First-principles data

Cs2Hg2BiSb in Pmm2 | HSE06 | calculated band gap: 0.00 eV